Computed values

| formula | space group | case | theory | remark | result |
|---|---|---|---|---|---|
| GePd$_{2}$Si | Pmn2$_{1}$ | - | r2SCAN meta-GGA | - | N(E) within ~0.2 eV of E$_{F}$ 0.251 states/eV per atom |
| Al$_{3}$NiRu$_{2}$ | Cmmm | - | DFT (PBEsol) | - | volume per atom 12.8 A^3/atom |
| (100)-oriented CaMnSn surface | P4/nmm | 6.7 Å thick film | r2SCAN meta-GGA | not the ground state | WF 3.42 eV |
| S$_{2}$Se$_{10}$Sn$_{4}$TaV | - | 2D sheet | PET-OMat-S (machine-learned potential) | - | alloy formation energy referenced to the corresponding VSn$_{2}$SSe$_{5}$ and TaSn$_{2}$SSe$_{5}$ sheets -3.423 meV per atom |
| Al$_{4}$As$_{3}$P | Amm2 | - | r2SCAN meta-GGA | - | theoretical maximum bandgap in the neighbourhood of the Fermi energy 1.643 eV; theoretical occupied-unoccupied gap 1.643 eV |
| BaGa$_{3}$NaP$_{4}$ | P-43m | - | DFT-LDA | - | theoretical E$_{g}$ 0.00 eV |
| NiCuAl | P3m1 | - | DFT (PBEsol) | - | lattice constant a 2.651 Å; unit cell dimension c 5.969 Å; theoretical density 6.820 g/cm^3; ⟨d$_{NN}$⟩ 2.463 Å; minimum interatomic distance 2.436 Å |
| Au | - | (111)-oriented slab, roughly 7 Å in thickness, outermost Au sites occupied by Pd | DFT (PBEsol) | - | ⟨d$_{NN}$⟩ 2.780 Å; vertical distance between the top and bottom atoms 4.437 Å; separation between a replacement atom and the closest atom in the rest of the thin film 2.780 Å |
| BaSrHgAs2 | P3m1 | (11-20) surface, 6.9 Å film | DFT (PBE) | - | theoretical lowest direct bandgap 0.999 eV |
| Ge$_{5}$Pb | C2/m | - | PET-OMat-S (machine-learned potential) | - | volume per atom 26.8 A^3/atom |
| NaAlGe | P4/nmm | (100) surface, 10.4 Å film | DFT (PBEsol) | doubtful | WF 3.60 eV |
| (010)-oriented O$_{6}$Pb$_{2}$TiZr surface | Amm2 | 16.0 Å thick film | DFT (PBEsol) | - | E$_{vac}$ − E$_{VBM}$ 5.49 eV |
| STeTi | P3m1 | 2D sheet, N = 3 layers | PBE+D3(BJ) | - | cleaving energy 0.58 J/m^2 |
| Rh | - | (001)-oriented slab, film thickness ~12 Å | PBE+SOC | - | WF 5.05 eV |
| (100)-oriented MgO$_{2}$Zn surface | Cmmm | 3.9 Å thick film | DFT (PBE) | - | WF 4.81 eV |
| (110)-oriented half-Heusler BiCuMg surface | F-43m | 6.7 Å thick film | PBE+D3(BJ) | - | N(E) within ~0.2 eV of E$_{F}$ 0.335 states/eV per atom |